Calculated properties

* MgInMoO₄ (Imma): r2SCAN+U elastic constant (C11) 256 GPa, elastic constant (C12) 102 GPa, elastic constant (C13) 125 GPa, elastic constant (C22) 197 GPa, elastic constant (C23) 116 GPa, elastic constant (C33) 239 GPa
* Rb2CuTe2 (C2/m): r2SCAN+rVV10 width of hyperbolic range 1.09 eV, mean interband ε2 from 800 to 2500 nm 7.4
* ScPd₂In₂ (R3̄m): r2SCAN width of hyperbolic range 0.00 eV, mean interband ε2 from 800 to 2500 nm 33
* Rb₂LiScF₆ (Fm3̄m): r2SCAN volume 14.3 Å³ per atom
* Sr3P6O6N8 (P-3): r2SCAN+SOC valence spin splitting 0.00 meV, valence spin splitting coefficient α 0.00 eV Å, conduction spin splitting 0.00 meV, conduction spin splitting coefficient α 0.00 eV Å
* argyrodite Ag₇PS₆: r2SCAN elastic constant (C11) 65.0 GPa, elastic constant (C12) 41.1 GPa, elastic constant (C44) 15.5 GPa
* KFeB₄O₆F₃ (P2₁/c): r2SCAN+U largest spin moment within a sphere 3.50 μB, best other order less best altermagnet -0.3 meV per magnetic atom
* Tl₂TeI₆ (P2₁/c): r2SCAN+rVV10 shifted to the HSE06 gap refractive index at long wavelengths 2.79, electronic permittivity 7.81, refractive index at 589 nm 3.49, birefringence at long wavelengths 0.022, birefringence at 589 nm 0.133, onset of direct absorption at 1 per μm 2.20 eV
* NbW₃Mo₄ (Pmmm): r2SCAN electrons per atom (filled shells, Nb 4d) 4.1, band centre from the Fermi level (filled shells, Nb 4d) -2.57 eV, electrons per atom (filled shells, W 5d) 4.8, band centre from the Fermi level (filled shells, W 5d) -2.95 eV, electrons per atom (filled shells, Mo 4d) 5.2, band centre from the Fermi level (filled shells, Mo 4d) -2.79 eV
* Ag₇Zn₂Ga₃ (P2/m): r2SCAN resistivity times mean free path along worst axis 14.4 ×10⁻¹⁶ Ω m²
* Ca₂Au₇Al₃ (P2/m): r2SCAN mean Bader basin volume (Ca) 14.2 Å³, mean Bader basin volume (Au) 25.2 Å³, mean Bader basin volume (Al) 10.0 Å³
* MgUF5 (C2/c): r2SCAN+U shifted to the HSE06 gap refractive index at 589 nm (at 7° from c) 1.53, refractive index at 589 nm (along b) 1.53, refractive index at 589 nm (nearly perpendicular to the bc plane) 1.54